DFT results

| Formula | Symmetry | System | Theory | Result |
|---|---|---|---|---|
| tantalum disulfide | R$\bar{3}$m | two-dimensional crystal, 2 layers | PBE+D3(BJ) | DOS within ~0.2 eV of E$_F$ 0.481 states/eV per atom |
| ZnCuNi$_2$ | Fm$\bar{3}$m | neutral vacant nickel site, 32-atom cell | BLYP | DOS within ~0.4 eV of E$_F$ 0.487 states/eV per atom |